PBE run on ordered Mg0.5Hg0.5B2C2 (P2/m, monoclinic) finished: E_form = 0.10 eV atom⁻¹
r²SCAN run on Pt1 Si1 Ti1 (Pnma, orthorhombic), biaxial ε∥ = -1.2%, (100) plane finished: atomic volume = 14.6 Å³ per atom
PBEsol run on Ir1 O4 Ti1 (Cmmm, orthorhombic), +2% axial strain in the [001] direction finished: mean density of states in a window of roughly ±0.2 eV centred on EF = 0.375 states/eV per atom, strain energy per atom = 5.268 meV per atom, uniaxial stress (tension positive) = 8.052 GPa
r²SCAN run on Cu3 S3 Se1 V1 (R3m, rhombohedral) finished: atomic volume = 20.0 Å³ per atom
WC run on Cd1 Mg1 Te3 Zn1 (P3m1, trigonal) finished: atomic volume = 32.3 Å³ per atom
PBE run on Ta3Fe3S8 (R-3m) finished: E_form = -0.62 eV atom⁻¹
PBE run on Co1 Mn1 Ni1 Ru1 (Pmmm, orthorhombic) finished: minimum optical phonon frequency ω_min at the Γ point (imaginary modes negative) = 170.6 cm^-1
PBEsol run on ordered AlTa0.5Nb0.5O4 (Cm, monoclinic), +3% axial strain in the [100] direction finished: strain energy per atom = 5.507 meV per atom, uniaxial stress (tension positive) = 4.991 GPa
PBE+U run on Na3NiF6 (P21/c) finished: E_form = -2.62 eV atom⁻¹
LAK run on ordered Hf0.25Zr0.25Ti0.5O2 (C222, orthorhombic), -1% axial strain in the [010] direction finished: calculated band gap Eg = 2.79 eV
SevenNet-0 (machine-learned potential) run on Cu1 Zn1 Zr6 (Pm-3, cubic) finished: Voigt–Reuss–Hill shear modulus = 17.02 GPa, Hill-averaged Young's modulus = 48.12 GPa, elastic tensor component C11 = 128.4 GPa, elastic tensor component C12 = 75.48 GPa, elastic tensor component C44 = 12.57 GPa
GFN1-xTB (tight binding) run on NiAs-type aluminum monophosphide, biaxial ε∥ = +0.5%, (0001) plane finished: atomic volume = 17.7 Å³ per atom